- Cr2Ag2SbS6(010) surface (No. 12), film thickness 5.4 Å: PBEsol CBM depth below vacuum 5.04 eV
- 6H-PbI2 (No. 156), 2D form, 2-layer: r²SCAN+D3(BJ) energy of cleavage 0.17 J/m2
- La2PdCuGe2 (No. 187): PET-OMat-S (machine-learned potential) arithmetic mean of the Voigt and Reuss shear moduli 25.71 GPa, Hill-averaged Young's modulus 69.28 GPa, C11 127.2 GPa, C12 73.64 GPa, C13 56.67 GPa, C33 80.82 GPa
- Ti3Mo2Pt (No. 123): r²SCAN+SOC electronic DOS in a window of about ±0.2 eV centered on the Fermi energy 0.937 states/eV per atom
- Zr2Ta2MoC5 (No. 44): r²SCAN+rVV10 electronic DOS in a window of about ±0.2 eV centered on the Fermi energy 0.313 states/eV per atom
- GdTaO4(010) surface (No. 13), film thickness 16.4 Å: HISS (remark: doubtful: the k-points may have missed a band edge, or a crossing of bands) CBM depth below vacuum 2.72 eV
- Nb2MoN3 (No. 187), V_Mo^{0}, 48-atom supercell, elemental reference states: MACE-MPA-0 (machine-learned potential) defect formation enthalpy ΔH_f -1.17 eV
- chalcopyrite AgInTe2, Au_In, substituted fraction x = 1/8: HSE06 (remark: doubtful: it includes the strain energy of another functional's geometry) energy of substitution 2.18 eV
- LiSr3Ru2O9 (P-3), W substituting for Sr (site 1 of 2), 1 in 9: optB88-vdW electronic DOS in a window of about ±0.4 eV centered on the Fermi energy 0.503 states/eV per atom
- TiO2-II (No. 60), Ca_Ti, substituted fraction x = 1/8: r2SCAN total spin moment per cell 2 μ_B, maximum atom-resolved spin moment 0.376 μ_B
- CsInBr3(110) surface (No. 2), film thickness 8.4 Å: LDA calculated band gap E_g 0.00 eV
- Fe2ZnAl(100) surface (No. 119), film thickness 7.2 Å: PBEsol magnetic moment 1.10 Bohr magnetons per atom
- ZrTaIr2(110) surface (No. 123), film thickness 6.3 Å: HSE12s vacuum work function 4.15 eV
- PdAu6In2(100) surface (No. 12), film thickness 8.9 Å: r2SCAN vacuum work function 4.54 eV
- Ba2FeNbO6 (Fm-3m), Ta substituting for Nb, 1 in 4: r2SCAN (remark: not the ground state) unit-cell edge length a 8.115 Å, average distance from the impurity site to the 6 nearest atoms 2.001 Å, relative variation of the volume per atom 0.045 %
- MgPdAg4Au2 (No. 69): r²SCAN-L (remark: doubtful: it includes the strain energy of another functional's geometry) ΔE_mix vs. I4/mmm MgPdAu6 and I4/mmm MgPdAg6 -2.729 meV per atom
- fluorite-type PtAl2 (No. 225), Cd_Pt, substituted fraction x = 1/16: r²SCAN+SOC (remark: doubtful) energy of substitution 3.20 eV
- PtAl4Si (No. 123), V_Si^{0}, 24-atom supercell, elemental reference states: LDA (remark: doubtful: it includes the strain energy of another functional's geometry) defect formation enthalpy ΔH_f 1.06 eV
- HfTa6Mo2(001) surface (No. 12), film thickness 9.4 Å: SCAN+rVV10 vacuum work function 3.84 eV
- Cs5CuSb2 (R-3m), (11-20) surface, 12.7 Å film: LDA (remark: doubtful: it includes the strain energy of another functional's geometry) specific surface energy 0.33 J/m2
- scheelite-type ScVO4, Pd_V, substituted fraction x = 1/4: PBEsol+U total spin moment per cell 0.999 μ_B, maximum atom-resolved spin moment 0.266 μ_B
- Ta5Mo2 (No. 139): r2SCAN E_f -0.11 eV atom⁻¹
- Rb2NiAs2 (No. 63): PBEsol+DMFT maximum long-time d-shell magnetic moment in the paramagnetic phase 0.000 μ_B, maximum short-time (τ = 0) d-shell moment 0.771 μ_B
- CuAsO4(110) surface (No. 109), film thickness 9.0 Å: r2SCAN specific surface energy 0.49 J/m2
- RhCo4 (I4/mmm), (001) surface, 8.7 Å film: PBEsol magnetic moment 1.52 Bohr magnetons per atom
- Sc5ZrAu4 (P4/mmm), (110) surface, 7.0 Å film: PBEsol specific surface energy 1.30 J/m2
- Pt2Ag3 (No. 166): r²SCAN+SOC electronic DOS in a window of about ±0.2 eV centered on the Fermi energy 0.378 states/eV per atom
- Au3SnBi3 (No. 148): r2SCAN cell volume per atom 26.7 Å³ per atom
- RhAu3Cu4 (C2/m), (100) surface, 8.0 Å film: r²SCAN+SOC vacuum work function 4.86 eV
- BaSrSi (No. 62): PBEsol K_0 30 GPa
- wurtzite ZnSe (No. 186), Re_Zn, substituted fraction x = 1/24: MACE-MPA-0+D3(BJ) (machine-learned potential) energy of substitution 4.35 eV
- Mg14InGa (No. 123), Li_Ga, substituted fraction x = 1/4: PET-OMAD-S (machine-learned potential) energy of substitution 0.20 eV